| formula | symmetry | system | theory | remark | result |
|---|---|---|---|---|---|
| HN(CH3)2 on Si-terminated hexagonal MoSi2(10-11) | - | - | rev-vdW-DF2 | - | shortest bond from adsorbate N to surface Si 2.04 Å; longest C-N bond length within the adsorbate 1.49 Å |
| gas-phase reaction CHCl3 → CHCl2 + Cl | - | - | ωB97M-V//PBE0-D3(BJ) | - | bond dissociation enthalpy at 298 K 311.2 kJ/mol; Gibbs energy of reaction at 298 K and 1 bar 268 kJ/mol; Gibbs energy of reaction at 500 K and 1 bar 238 kJ/mol; Gibbs energy of reaction at 700 K and 1 bar 208 kJ/mol |
| amorphous InGaZnO4 of low density (5.24 g/cm³) | - | Zn atom (neighbours O at 1.86, 1.91, 2.02 and 2.24 Å; nearest metal Zn at 2.73 Å; 2.26 Å from the defect) at an O vacancy (charge +1; the missing O was bonded to 2 In and 2 Zn; nearest metals In at 1.8 Å, In at 2.1 Å, Zn at 2.2 Å, Zn at 2.3 Å and Ga at 3.4 Å) | LAK on r2SCAN geometries | a learned potential made the glass; this form is never the stable one in HSE06 | net s spin on the atom (in its PAW sphere) -0.003 electrons; net p spin on the atom (in its PAW sphere) 0.000 electrons; net d spin on the atom (in its PAW sphere) 0.011 electrons |
| Ba-alloyed rock-salt MgO containing 1 Ba in place of Mg per 16 formula units | - | stress-free, space group Im-3m, pseudocubic axes a ≤ b ≤ c, single domain at 0 K and fixed strain | DFT-LDA | not checked against measurements; r2SCAN+rVV10 misses the rise in permittivity seen in real (Be,Mg)O films | permittivity between fields of ±1 MV/cm (along c) 19.9; polarization induced by 1 MV/cm (along c) 1.67 μC/cm²; energy density stored at 1 MV/cm (along c) 0.84 J/cm³ |
| amorphous indium gallium zinc oxide with an atomic ratio of In:Ga:Zn = 10:1:1 | - | metal with a share of the trapped electrons at an O vacancy (charge 0) | r2SCAN meta-GGA | such values missed their lab check, which had only other elements; a learned potential made the glass; most sites may ionize in a larger cell; some sites include a lasting rearrangement of the glass | size of the quadrupole coupling C_Q of ¹¹⁵In (mean over 27 sites where that is In) 180 MHz; size of the quadrupole coupling C_Q of ¹¹⁵In (lowest of 27 sites where that is In) 64 MHz; size of the quadrupole coupling C_Q of ¹¹⁵In (highest of 27 sites where that is In) 345 MHz; scatter (1σ) of the size of the quadrupole coupling C_Q of ¹¹⁵In (over 27 sites where that is In) 65 MHz; size of the quadrupole coupling C_Q of ¹¹⁵In (mean over the 3 sites where it's bonded to 3 O) 242 MHz; size of the quadrupole coupling C_Q of ¹¹⁵In (mean over the 15 sites where it's bonded to 4 O) 180 MHz |
| homogeneous gas-phase addition reaction Ir(acac)(1,5-COD) + Si2H6 → Ir(SiH3)2(acac)(1,5-COD) | - | acac: acetylacetonate, cod: 1,5-cyclooctadiene | PBE0-D3(BJ)//ωB97X-D3(BJ) | the same calculation in ωB97M-V missed its lab check on activation energies | activation enthalpy at 298 K (from separated reactants, singlet path) 35.5 kJ/mol |
| bare Cu(111) slab | - | reaction [C6H6N]* + SiH2I2 → I* + [C6H6N]SiH2I at a full inhibitor layer of aniline (bound by aniline → C6H6N* + ½ H2; 5.4 per nm²), less one molecule per cell,, A = 1.48 nm², P = 10 Pa | transition-state theory on r2SCAN+rVV10 | not checked against measurements; with estimated vibrations | Arrhenius activation energy of desorption of the gaseous product (400 °C) 0.48 eV; log10 of the prefactor of desorption of the gaseous product in s⁻¹ (400 °C) 16.6; log10 of the rate constant of desorption of the gaseous product in s⁻¹ (400 °C) 12.9 |
| 4H-SiC | P63mc | Cl on C's site next to a vacancy of Si, 4H polytype, charge +2, spin 3/2, on the hexagonal site of Si and the quasi-cubic site of C, about Cs symmetry, nucleus: Si with 4 C at 1.84 to 1.90 Å, 1.84 Å from the atom with the most spin | HSE06 hybrid DFT | a state with opposed spins is lower; the ground state is unsure | net spin on the atom (in its Voronoi cell) 0.012 electrons; net s spin on the atom (in its PAW sphere) -0.004 electrons; net p spin on the atom (in its PAW sphere) -0.008 electrons; net d spin on the atom (in its PAW sphere) 0.012 electrons |
| amorphous indium gallium zinc oxide with an atomic ratio of In:Ga:Zn = 1:3:2 | - | O atom (bonded to 1 In and 2 Ga; 3.04 Å from the defect) at an O vacancy (charge 0; the missing O was bonded to 2 In, 1 Ga and 1 Zn; nearest metals In at 1.4 Å, Ga at 1.6 Å, In at 2.5 Å, Zn at 2.6 Å and Ga at 3.7 Å) | LAK on r2SCAN geometries | such values missed their lab check; a learned potential made the glass | quadrupole coupling C_Q of ¹⁷O 3.52 MHz |
| TS1 for In-Sb hydrolysis of In(OH)2(H2O)-SbH2 (InSb cluster model) in water | - | 3 further explicit waters, in pure water, hydrolysis; at this point: 2 H transfers | B3LYP-D4/C-PCM | - | In-Sb distance (bond to the leaving group) 2.787 Å; magnitude of the imaginary frequency 778 cm-1 |
| clean Si(001)-2×1 | - | reaction PH3(g) → PH2* + H* (dissociative adsorption) at facing atoms of two dimer rows (bare Si and bare Si), 2.36 nm² cell | r2SCAN+rVV10 | not checked against measurements; a state with two lone dangling bonds may have a lower, spin-polarized form | reaction energy (from the separated reactants to the product) -2.20 eV |
| molybdenum (Mo) | Im-3m, no. 229 | H interstitial at the (112) CTB | r2SCAN meta-GGA | not checked against measurements | segregation energy (on the lowest site in the fault, negative if bound) -0.549 eV |
| B in place of one Ir atom in the top plane of the stepped Ir(211) surface | - | B relaxes off the site | rev-vdW-DF2 | this method missed its lab check on pure metals | substitution energy (B taken from gaseous BH3 minus 3/2 H2, Ir returned to solid Ir) -1.44 eV; segregation energy (from the like site 4.6 Å deep, negative if this site is favored) -2.09 eV |
| aqueous cleavage of the B-N bond of B(OH)2-NHB(NH2)2 (a cluster model of boron nitride) by water | - | model with 3 extra explicit waters, reacting associatively in pure water | PBE0-D3(BJ)/SMD//B3LYP-D4 | this method missed its lab check | Gibbs energy of the reactant complex relative to the separated reactants (25 °C) 17.0 kJ/mol; Gibbs energy of the first intermediate relative to the separated reactants (adduct, 25 °C) 58.2 kJ/mol; Gibbs energy of the second transition state relative to the separated reactants (3 H transfers, 25 °C) 77.6 kJ/mol; Gibbs energy of the second intermediate relative to the separated reactants (adduct, 25 °C) 11.0 kJ/mol; Gibbs energy of the third transition state relative to the separated reactants (B-N breaks, 25 °C) 22.8 kJ/mol; Gibbs energy of the product complex relative to the separated reactants (25 °C) -11.5 kJ/mol |
| AlH(iPr-amd) adsorbed on Al/Co-terminated CoAl(110) | - | iPr-amd: N,N'-diisopropylacetamidinate | rev-vdW-DF2 | - | shortest bond from adsorbate Al to surface Co 2.38 Å; shortest bond from adsorbate Al to surface Al 2.85 Å; shortest bond from adsorbate H to surface Co 1.54 Å; Al-C bond length within the adsorbate 2.37 Å; longest C-C bond length within the adsorbate 1.53 Å; longest Al-N bond length within the adsorbate 1.96 Å |
| clean (10-10) face of GaN | - | reaction NH2N(CH3)2(g) → NH2* + N(CH3)2* (dissociative adsorption; NH2 goes to the N atom and N(CH3)2 to the Ga atom) at two top atoms that surface each other across a trough (bare Ga and bare N), A = 1.32 nm² per surface cell | r2SCAN+rVV10 | - | Bader charge of the reacting Ga atom at the transition state 1.72 e |